Simulation summary

| formula | symmetry | case | theory | remark | result |
|---|---|---|---|---|---|
| Ag | Fm-3m | Ar on Ag's site | DFT (r2SCAN) | - | relaxation volume in a 216-site supercell 14.0 Å³; d_min(defect–Ag) 3.01 Å; QTAIM charge of the Ar defect atom -0.09 e |
| the reaction AlH(N(CH3)2)2* → Al(N(CH3)2)2* + H* on Al-terminated γ-TiAl(110) | - | - | r²SCAN+rVV10//rev-vdW-DF2 | the same calculation in rev-vdW-DF2 missed its lab check; the slab's lower magnetic state isn't used | reaction barrier measured from the adsorbed reactant 0.29 eV; TS energy vs. gas-phase reactant -2.86 eV |